Al₅RuTaTi [P4/mmm, tetragonal] / r²SCAN / theoretical Eg: 0.00 eV
Ni₂Sr₂As₂N [C2/m, monoclinic], Sn dopant on an As site (Sn_As), substitution level 1/8 / HSE / mean density of states in a window of roughly ±0.4 eV centred on EF: 0.397 states/eV per atom
NaMnSi2O6 [C2/c], (110) surface, 12.6 Å film / r2SCAN+rVV10 / CBM depth below vacuum: 5.10 eV
Al₃VZr₂ [R3̄m, rhombohedral], Ge dopant on an Al site (Ge_Al), substitution level 1/12 / GGA-PBEsol / energy of substitution: -0.44 eV
(110) AuSc surface [Pm3̄m, cubic], film 19.0 angstroms in thickness / r²SCAN / separation of the film's two opposite outermost atomic planes: 16.90 Å
RuK₄N₆O₁₂ [R3̄, rhombohedral], neutral K monovacancy (V_K) (site 2 of 2), supercell of 46 atoms / r2SCAN+D3(BJ) (remark: doubtful: the run may have ended in a false, metastable or unconverged electronic or spin state) / maximum spin magnetic moment on a single atom: 0.419 μ_B
silicon phosphide (SiP), two-dimensional (2D) nanosheet / GGA-PBEsol / CBM depth below vacuum: 4.54 eV
Zn₅Ni₂La, film, in (010) orientation,, about 7 Å thick, orientation given in the ordered crystal's axes, with cadmium in place of the outermost zinc / GGA-PBEsol / mean nearest-neighbour distance: 2.518 Å / vertical distance between the top and bottom atoms: 6.694 Å / distance from a substituted site to the nearest host atom in the film: 2.616 Å
BiAlO₄ [Cmmm, orthorhombic] / GGA-PBEsol / polycrystalline shear modulus in the Voigt-Reuss-Hill approximation: 90.92 GPa / Hill Young's modulus EH: 233.8 GPa / νH: 0.286 / longitudinal sound speed in the polycrystalline material: 6.414 km s⁻¹ / transverse wave speed cT in a polycrystalline solid: 3.513 km s⁻¹ / Debye characteristic temperature from elastic data: 520.2 K
K2Mg2Si2O7 [P-31m], (10-10) surface, 8.8 Å film / HSE / theoretical Eg: 4.43 eV
Zr6BiSb [Pm-3], neutral Bi interstitial, 32-atom cell / r²SCAN / largest atomic shift in the host crystal: 2.255 Å
(110) NiY₂F₈ surface [C2/m, monoclinic], film 16.5 angstroms in thickness / r2SCAN+rVV10 / CBM depth below vacuum: 2.16 eV